{"compound": "iron platinum", "space_group": "#187", "method": "DFT-LDA", "electronic density of states near the Fermi level (within about 0.2 eV) [states/eV per atom]": 0.773, "mean Fermi velocity ⟨vF⟩ [10⁵ m/s]": 4.058, "spin polarization around the Fermi energy [%]": -46.12, "maximum local spin moment [Bohr magnetons]": 2.810, "measured": "FePt (chemically ordered): ordered moment = 2.8 μB (for Fe, neutron diffraction)"}
{"compound": "Nb₃Mo₃PtAl", "space_group": "#25", "method": "r²SCAN", "remark": "doubtful: it includes the strain energy of another functional's geometry", "formation energy per atom [eV atom⁻¹]": -0.27}